We ran r²SCAN on La5Ru2Pt in I4/mcm and found that its average Bader volume of La is 24.8 Å³, its average Bader volume of Ru is 26.1 Å³ and its average Bader volume of Pt is 36.0 Å³.
We ran r²SCAN on ScCoIrGa in F-43m and found that its average Bader volume of Sc is 9.2 Å³, its average Bader volume of Co is 13.6 Å³, its average Bader volume of Ir is 22.0 Å³ and its average Bader volume of Ga is 12.7 Å³.
When O8 P2 Rb1 U1 in P-3m1, no. 164 is calculated with r2SCAN+U, the average Bader volume of Rb is 28.4 Å³, the average Bader volume of U is 15.6 Å³, the average Bader volume of P is 3.0 Å³ and the average Bader volume of O is 18.1 Å³.
We ran r2SCAN+rVV10 on Se6 Sn1 Sr5 in C2/m, no. 12 and found that its average Bader volume of Sr is 19.4 Å³, its average Bader volume of Sn is 25.0 Å³ and its average Bader volume of Se is 39.5 Å³.
We ran r2SCAN+rVV10 on C7H16AgB11N4 in P-1, no. 2 and found that its average Bader volume of Ag is 22.4 Å³, its average Bader volume of B is 6.2 Å³, its average Bader volume of C is 9.6 Å³, its average Bader volume of N is 20.4 Å³ and its average Bader volume of H is 9.0 Å³.
We ran r2SCAN+rVV10 on H4 I2 Mg1 S2 in Cmm2, no. 35 and found that its average Bader volume of Mg is 6.2 Å³, its average Bader volume of H is 6.6 Å³, its average Bader volume of S is 28.1 Å³ and its average Bader volume of I is 49.0 Å³.
We ran r²SCAN on Pd1 Sr1 Zn1 in Pnma, no. 62 and found that its average Bader volume of Sr is 19.2 Å³, its average Bader volume of Pd is 27.9 Å³ and its average Bader volume of Zn is 19.6 Å³.
We ran r²SCAN on Ag1 Al3 Ca3 in C2/m, no. 12 and found that its average Bader volume of Ca is 16.2 Å³, its average Bader volume of Ag is 33.0 Å³ and its average Bader volume of Al is 33.2 Å³.